Computed values

## corundum (Al₂O₃), V_Al, in its lowest form at each charge
r2SCAN results
remark: not checked against measurements
Ω_rel for q = -1 with EF at the valence-band maximum: 3.4 Å³
relaxation volume at charge -1, Fermi level at the bottom of the conduction band: -4.6 Å³